When monoclinic ordered Ba0.5Ca0.5Al2O4 (space group Pm) is calculated with DFT (r2SCAN), the formation enthalpy is -3.27 eV/atom.